| Compound | Symmetry | System | Method | Remark | Formation enthalpy [eV] |
|---|---|---|---|---|---|
| Ca2BiI | #166 | V_I (q = 0), 28-atom cell, from the pure elements | DFT-PBEsol | - | 3.68 |
| HgRhF6 | #148 | Hg_i (q = 0), 32-atom cell, from the pure elements | DFT (LDA) | doubtful: it includes the strain energy of another functional's geometry | -1.32 |
| Ti2MoCo9 | #160 | V_Co (q = 0) (site 1 of 3), 36-atom cell, from the pure elements | DFT (r2SCAN) | - | 1.79 |
| Ga5AlP3Sb3 | Pmm2 | neutral Ga-on-Sb antisite (site 3 of 3), 24-atom cell, from the pure elements | r2SCAN+D3(BJ) | doubtful: it includes the strain energy of another functional's geometry | 1.14 |